First-principles data

hexagonal GaN (P6₃mc), Ga PKA, B4 (wurtzite) structure, knock-on atom with 4 bonds to N, 192-atom box at 0 K, knock-on direction [-0.73 1 -0.27 -0.28], 43° from aiming at a first neighbour, N atom at forward distance 3.6 Å and lateral offset 1.0 Å; r²SCAN molecular dynamics; largest single-atom E_kin excluding the struck atom, following a recoil of 11.9 eV: 1.6 eV; largest single-atom E_kin excluding the struck atom, following a recoil of 14.3 eV: 2.1 eV; largest single-atom E_kin excluding the struck atom, following a recoil of 17.2 eV: 2.6 eV; largest single-atom E_kin excluding the struck atom, following a recoil of 20.6 eV: 3.2 eV; largest single-atom E_kin excluding the struck atom, following a recoil of 24.8 eV: 3.9 eV; largest single-atom E_kin excluding the struck atom, following a recoil of 29.7 eV: 4.7 eV
HfO2, recoiling Hf atom, monoclinic baddeleyite structure, axes a < b < c, β = 99°, bonded to 7 O, 192-atom cell at 0 K, kicked about 3° off [010], 38° from pointing at a bonded neighbour, on a line that passes 1.3 Å from the O atom 1.6 Å ahead; r²SCAN molecular dynamics; largest single-atom E_kin excluding the struck atom, following a recoil of 11.9 eV: 0.7 eV; largest single-atom E_kin excluding the struck atom, following a recoil of 14.3 eV: 0.7 eV; largest single-atom E_kin excluding the struck atom, following a recoil of 17.2 eV: 0.7 eV; largest single-atom E_kin excluding the struck atom, following a recoil of 20.6 eV: 1.0 eV; largest single-atom E_kin excluding the struck atom, following a recoil of 24.8 eV: 1.4 eV; largest single-atom E_kin excluding the struck atom, following a recoil of 29.7 eV: 2.1 eV
cubic InP (F-43m), P PKA, [-0.2 -1 -0.57] recoil in a 144-atom cell at 0 K, 4-fold In coordination, launched 29° from the vector to a bonded neighbour, initial line of flight passing 1.2 Å from the In atom 2.2 Å ahead; r²SCAN molecular dynamics; largest single-atom E_kin excluding the struck atom, following a recoil of 6.91 eV: 1.6 eV; largest single-atom E_kin excluding the struck atom, following a recoil of 8.29 eV: 1.9 eV; largest single-atom E_kin excluding the struck atom, following a recoil of 9.95 eV: 2.3 eV; largest single-atom E_kin excluding the struck atom, following a recoil of 11.9 eV: 2.6 eV; largest single-atom E_kin excluding the struck atom, following a recoil of 13.1 eV: 2.9 eV; largest single-atom E_kin excluding the struck atom, following a recoil of 14.3 eV: 3.1 eV
SiO2, recoiling Si atom, α-quartz structure, bonded to 4 O, 180-atom cell at 0 K, kicked about 3° off [0001], 42° from pointing at a bonded neighbour, on a line that passes 0.9 Å from the O atom 4.3 Å ahead; r²SCAN molecular dynamics; largest single-atom E_kin excluding the struck atom, following a recoil of 11.9 eV: 1.9 eV; largest single-atom E_kin excluding the struck atom, following a recoil of 17.2 eV: 2.5 eV; largest single-atom E_kin excluding the struck atom, following a recoil of 20.6 eV: 3.1 eV; largest single-atom E_kin excluding the struck atom, following a recoil of 24.8 eV: 3.3 eV; largest single-atom E_kin excluding the struck atom, following a recoil of 29.7 eV: 3.7 eV; largest single-atom E_kin excluding the struck atom, following a recoil of 35.7 eV: 4.1 eV
WSe₂, W PKA, 2H, 6-fold Se-coordinated, 150 atoms at 0 K, r2SCAN+rVV10 cell, knock-on direction ~3° off [10-10], 65° off a bond direction, 1.5 Å miss distance to the W atom 2.9 Å downstream; r²SCAN molecular dynamics; largest single-atom E_kin excluding the struck atom, following a recoil of 27.1 eV: 6.0 eV; largest single-atom E_kin excluding the struck atom, following a recoil of 29.7 eV: 6.7 eV
MgO (Fm-3m), recoiling Mg atom, bonded to 6 O, 184-atom cell at 0 K, kicked along [-1 0.09 0.76], 37° from pointing at a bonded neighbour, on a line that passes 0.5 Å from the Mg atom 2.9 Å ahead; r²SCAN molecular dynamics; largest single-atom E_kin excluding the struck atom, following a recoil of 11.9 eV: 2.0 eV; largest single-atom E_kin excluding the struck atom, following a recoil of 17.2 eV: 3.8 eV; largest single-atom E_kin excluding the struck atom, following a recoil of 20.6 eV: 5.4 eV; largest single-atom E_kin excluding the struck atom, following a recoil of 24.8 eV: 7.7 eV; largest single-atom E_kin excluding the struck atom, following a recoil of 29.7 eV: 10.8 eV; largest single-atom E_kin excluding the struck atom, following a recoil of 35.7 eV: 15.0 eV